{"formula": "PtNi2", "sg": "P-3m1", "xc": "DFT-PBEsol", "net magnetic moment [μB/atom]": 0.52}
{"formula": "Fe4WTeO12", "sg": "Cmmm", "case": "with the lattice vectors of Fe4TeSeO12", "xc": "HSEsol", "net magnetic moment [μB/atom]": 0.22}